Simulation summary

With r²SCAN, we obtain for H migration by the interstitial mechanism in Mo2C [Pbcn] (at the highest saddle for diffusion along [001], H next to 3 Mo and 1 C) a lower H vibrational frequency ħω normal to the jump path in a rigid host lattice of 175 meV and an upper local-mode energy ħω_⊥ of hydrogen transverse to the path (frozen host) of 244 meV.